Calculated properties

gaseous CF2 (name: difluorocarbene) was studied in binary-encounter-Bethe (BEB) theory on Hartree-Fock orbitals with an ωB97M-V threshold (remark: not checked against measurements), where its electron energy at the peak of the ionisation cross section equals 116 eV.
An O atom (bonded to 2 In and 1 Ga; to 3 In and 1 Ga without the defect; 2.48 Å from the defect) at an O vacancy (charge +2; the missing O was bonded to 4 In; nearest metals In at 2.0 Å, In at 2.2 Å, In at 2.3 Å, In at 3.0 Å and Ga at 3.2 Å) in a-InGaO (In:Ga = 3:1) was studied in r²SCAN (remark: not checked against measurements; a learned potential made the glass; without the cell's charged background, about 0.2 eV higher per unit of positive charge; with the core hole its sign may differ), where its ΔE$_{B}$(O 1s, initial state) with respect to the pristine-film O average equals -0.11 eV and its ΔE$_{B}$(O 1s, initial state) with respect to the same site in the defect-free cell equals 0.17 eV.